DFT results

AlB2-type ZrB2, Cu-on-Zr substitution (Cu_{Zr}), 25% Cu-doped by LDA -> density of states within about 0.4 eV of the Fermi level 0.259 states/eV per atom
hexagonal Zr3Rh2AuAl3(10-10) slab (P-62m), d_slab = 12.5 Å by MS-B86bl -> density of states within about 0.2 eV of the Fermi level 0.617 states/eV per atom
wurtsalt ZnZrN2(11-20) slab, d_slab = 4.9 Å by PBEsol -> calculated smallest direct gap 1.758 eV
Sr2AgBi (Fm-3m) by PBEsol -> shear modulus (Hill average) 22.57 GPa, Young's modulus (Hill average) 55.90 GPa, elastic constant C11 69.27 GPa, elastic constant C12 18.80 GPa, elastic constant C44 20.95 GPa, Poisson's ratio (Hill average) 0.238
Tl8Al (C2/m) by LDA -> density of states within about 0.4 eV of the Fermi level 0.439 states/eV per atom
tetragonal W4PtCuAl10 (I4/mmm) by r2SCAN+SOC -> density of states within about 0.4 eV of the Fermi level 0.290 states/eV per atom
tetragonal Ti2ZnAl (P4/mmm) by PET-OMat-S (machine-learned potential) (remark: without LO-TO splitting) -> top optical phonon 297 cm-1
trigonal HfPd2P2 (P-3m1), neutral Hf on the P site (Hf_{P}), 30-atom supercell, referenced to the pure elements by SevenNet-l3i5 (machine-learned potential) -> defect formation energy 2.17 eV
hexagonal Mg3Y3Au2Ag (P-62m) by HSE06 -> density of states within about 0.4 eV of the Fermi level 0.656 states/eV per atom
In3GaAs3Sb (Pmm2), neutral Sb vacancy, 32-atom cell by PBEsol (remark: doubtful: the moment doesn't fit the electron count, so bands are partly filled on this k-mesh) -> net spin moment of the cell 0.677 μB, largest spin moment on one atom 0.042 μB
CoPt (P-3m1) by EAM (force field) -> shear modulus (Hill average) 63.83 GPa, Young's modulus (Hill average) 175.3 GPa, elastic constant C11 329.4 GPa, elastic constant C12 210.1 GPa, elastic constant C13 172.6 GPa, elastic constant C33 309.2 GPa; vs lab value: CoPt (phase not stated): Young's modulus 196.13 GPa (tempered after quenching, partly ordered)
D03 Fe3Ni by r2SCAN -> volume 11.6 Å³/atom
AuSnSb (R3), Zn substituting for Au (site 1 of 3), 1 in 12 by PBEsol -> density of states within about 0.4 eV of the Fermi level 0.452 states/eV per atom
trigonal TaSn4S6Se4 (P3m1), N-on-S substitution (N_{S}) (site 6 of 6), 1 of 18 replaced by rVV10 -> substitution energy 2.73 eV
tetragonal Co2AuSe4 (I41/amd), Te-on-Se substitution (Te_{Se}), 1 of 16 replaced by optB86b-vdW (remark: doubtful: it includes the strain energy of another functional's geometry) -> substitution energy 0.27 eV
SrMo6PS7 (P1), close pair by LDA (remark: doubtful: it includes the strain energy of another functional's geometry) -> interaction energy of the pair (negative for attraction) -1.117 eV